DFT results

Q: What does PW91 give for wurtzite MgO (P63mc) (at 1.5 GPa)?
A: The harmonic mean of the directional hole effective masses is 0.873 m_0.

Q: What does GGA-PBE give for tetragonal Fe (I4/mmm) ((110) in-plane biaxial strain of -2.4%)?
A: The relative change in the (110) interplanar spacing is 2.540 %.